First-principles data

Crystal & Symmetry & Functional & Result \\
\hline
CsRb3Hg2Sn2 & Pm & DFT-r2SCAN & volume 43.1 Å3/atom \\
Sr3Sc2O6 & I4/mmm & DFT-r2SCAN & density of states effective mass for electrons 2.4 m_e; N$_c$ at 300 K 9.5e+19 cm^-3; energy separation between the two lowest conduction bands 2.27 eV; m$_h$ 1.3 m_e; hole DOS effective mass 2.4 m_e; effective density of states in the valence band at 300 K 9.5e+19 cm^-3 \\
BaPd2InGe & P4/nmm & DFT-r2SCAN & volume-normalised absorption cross-section of a small spherical particle in water over 400–700 nm 31 μm²/μm³; volume-normalised absorption cross-section of a small spherical particle in water over 700–1350 nm 5.6 μm²/μm³ \\
Ag$_2$Al$_4$La$_3$ & C2/m & DFT-r2SCAN & free-carrier plasma energy without interband screening 2.45 eV; minimum Drude plasma frequency over polarization directions 2.27 eV; lowest plasmon energy ħω_pl 11.98 eV; −Re(ε)/Im(ε) at a wavelength of 633 nm 0.11; solar energy absorption of an opaque layer 43 %; daylight transmittance of a 10 nm film 23 % \\